compound  symmetry  system  method  remark  result
CsRbLi2Cd2Te4  C222  -  MS-PBEl  doubtful  harmonic mean of the directional hole effective masses 0.561 m_e
CaZnAsCl  R-3m  -  r2SCAN+D4  -  harmonic mean of the directional hole effective masses 0.335 m_e
FrLiZnPo2  I-4m2  -  PBEsol  -  harmonic mean of the directional hole effective masses 0.189 m_e; GH 12.94 GPa; E_VRH 32.18 GPa; c11 44.73 GPa; c12 8.63 GPa
ScOI  C2/m  -  r2SCAN+D3(BJ)  -  harmonic mean of the directional hole effective masses 0.716 m_e
NaAlSnPbO6  R3  -  TASK  doubtful  harmonic mean of the directional hole effective masses 3.541 m_e
CaSb2O4  C2/m  free-standing 2D crystal, thickness of 2 layers  r2SCAN+rVV10  -  harmonic mean of the directional hole effective masses 1.433 m_e
LiH4AsCO3  P21/c  -  r2SCAN+D3(BJ)  -  harmonic mean of the directional hole effective masses 5.092 m_e
HfTiPt2Se8  C2  -  rVV10  doubtful: the gap is so narrow that the bands may be inverted  harmonic mean of the directional hole effective masses 0.572 m_e